First-principles data

* Br2 F2 Na1 Sb1 (P-1): r²SCAN formation enthalpy -1.9 eV/atom
* K6 Pd1 Te2 (P-6): r2SCAN+rVV10 formation enthalpy -0.8 eV/atom
* La2Cd3In (Pmm2), no spin: r²SCAN formation enthalpy -0.5 eV/atom
* Bi1 La5 Ru2 (I4/mcm): GGA-PBEsol formation enthalpy -0.4 eV/atom
* Be1 O4 Si1 Sr1 (R3): r²SCAN formation enthalpy -3.2 eV/atom
* Bi2 Br1 I1 (C2/m): r2SCAN+rVV10 formation enthalpy -0.4 eV/atom
* rhombohedral BiI3: r2SCAN+rVV10 formation enthalpy -0.5 eV/atom [experiment: formation enthalpy = -150.7 kJ/mol (298 K)]
* Ca1 F4 Tl2 (Pbca): r2SCAN+rVV10 formation enthalpy -2.9 eV/atom
* GeSb2O6 (P312), no spin: r2SCAN+rVV10 formation enthalpy -1.6 eV/atom
* K2ThV2O8 (R-3m): GGA-PBEsol formation enthalpy -2.7 eV/atom
* orthorhombic perovskite SrZrO3 (Pnma): r2SCAN+rVV10 formation enthalpy -3.7 eV/atom [experiment: formation enthalpy = -1778.2 kJ/mol (298 K)]
* 3R-Ta2CS2 (R-3m): r2SCAN+rVV10 formation enthalpy -1.1 eV/atom